Within ωB97X-D3(BJ), the protonolysis channel of the gas-phase Al(CH3)2Cl + HN(CH3)2 reaction leading to Al(N(CH3)2)(CH3)Cl + CH4 is found to have a reaction entropy ΔSr (298 K, 1 bar) of -38.4 J/(mol K) and a reaction zero-point energy change ΔE_ZPE of -0.9 kJ mol⁻¹.
the gas-phase ligand exchange GaH2(CH3) + AlH3 → GaH3 + AlH2(CH3) was studied in ωB97X-D3(BJ), where its reaction entropy ΔSr (298 K, 1 bar) equals 1.1 J/(mol K) and its reaction zero-point energy change ΔE_ZPE equals -0.4 kJ mol⁻¹.
Within ωB97X-D3(BJ), the gas-phase ligand exchange Ru(CH3)Cp(CO)2 + AlCl3 → Ru(CH3)Cl(CO)2 + AlCpCl2 is found to have a reaction entropy ΔSr (298 K, 1 bar) of 47.0 J/(mol K) and a reaction zero-point energy change ΔE_ZPE of -2.5 kJ mol⁻¹.
Within ωB97X-D3(BJ), the gas-phase abstraction SiH(N(CH3)2)3 + Cl → Si(N(CH3)2)3 + HCl is found to have a reaction entropy ΔSr (298 K, 1 bar) of 42.0 J/(mol K) and a reaction zero-point energy change ΔE_ZPE of -7.6 kJ mol⁻¹.